First-principles data

1. CuPbSe3Yb (Cmcm): r²SCAN (remark: doubtful) mean density of states in a window of roughly ±0.4 eV centred on EF 2.117 states/eV per atom
2. As4Ge6PSb (Cm): HSEsol calculated E_gap 0.85 eV
3. Au8CaNi4 (C2/m), point defect Pt_Au (14-fold site), 1/16 substitution: r²SCAN+SOC mean density of states in a window of roughly ±0.4 eV centred on EF 0.780 states/eV per atom
4. BaGeRhSr (R3m), (11-20)-oriented surface, d_slab = 4.3 Å: HSEsol+SOC calculated E_gap 0.00 eV
5. InNbZr2, thin film exposing the (110) face, approx. thickness 12 Å, Al instead of the outermost In: PBEsol workfunction 4.20 eV
6. Ir4RuSc6 (Immm): r²SCAN density 9.671 g/cm^3, average nearest-neighbour interatomic distance 2.755 Å, cell parameter a 4.568 Å, b lattice parameter 6.276 Å, unit-cell edge length c 13.65 Å, mean interatomic distance between iridium and its 8 nearest neighbouring atoms 2.774 Å
7. Se3Te2Zn5 (R3m): SCAN+rVV10 (remark: doubtful: it includes the strain energy of another functional's geometry) E_f -0.60 eV atom⁻¹
8. MgGa2GeN4 (I-42m), (100) surface, 11.4 Å film: PET-OMat-S (machine-learned potential) surface energy γ 2.85 J m-2
9. BaBi2Li2Sr (P-3m1), (11-20)-oriented surface, d_slab = 7.4 Å: HSE06 calculated E_gap 0.90 eV
10. GaNO2Zn2 (Cmc21): HSE06 volume 11.8 Å^3/atom
11. L12 Pt3In (Pm-3m), Bi substituting for Pt, 4.17% Bi: TM mean density of states in a window of roughly ±0.4 eV centred on EF 0.510 states/eV per atom
12. Al2O4Zn spinel, point defect Cr_Al, 1/8 substitution: r²SCAN cell spin magnetic moment 3 μ_B, maximum site-projected spin moment 2.577 μ_B
13. Hf2NiSi3 (Fmmm), point defect Si_Ni×, 36-atom simulation cell, with respect to the elemental phases: LDA (remark: doubtful: it includes the strain energy of another functional's geometry) formation enthalpy 3.09 eV
14. AsLa5P4 (Immm): HSE06 (remark: doubtful: it includes the strain energy of another functional's geometry) E_f -1.80 eV atom⁻¹
15. MgTe3Zn2 (Cc): PET-OMat-S (machine-learned potential) volume 31.2 Å^3/atom
16. IrSn4, thin film exposing the (100) face, film thickness ~13 Å: PBEsol workfunction 4.24 eV
17. Ni4O5Zn (C2/m), point defect Zn_Ni× (site 1 of 2), 30-atom supercell: r²SCAN (remark: not the ground state) cell spin magnetic moment 22 μ_B, maximum site-projected spin moment 1.690 μ_B
18. CrNbSi (P-62m), (10-10)-oriented surface, d_slab = 22.8 Å: PBEsol magnetic moment 0.10 μB per atom
19. MoRhZr6 (I4/mmm), (100)-oriented surface, d_slab = 11.6 Å: HSE06 calculated E_gap 0.00 eV
20. Fe2P2O7 (C2/m), Si substituting for P, 1 in 6: r²SCAN+rVV10 cell spin magnetic moment 25 μ_B, maximum site-projected spin moment 3.726 μ_B
21. AuCu3 (I4/mmm), (100) surface, 3.7 Å film: OFR2 (remark: doubtful: it includes the strain energy of another functional's geometry) surface energy γ 1.55 J m-2
22. B6C (R-3m), Ga substituting for B (next to 1 C), 1 in 48: SCAN+rVV10 (remark: doubtful: it includes the strain energy of another functional's geometry) energy of substitution 3.72 eV
23. Cd5MgSe2Te4 (P3m1), point defect As_Te (site 3 of 4), 1/12 substitution: r²SCAN+rVV10 (remark: doubtful: it includes the strain energy of another functional's geometry) energy of substitution 1.82 eV
24. LaNi2Zn5 (Immm), (010)-oriented surface, d_slab = 10.8 Å: r²SCAN workfunction 3.84 eV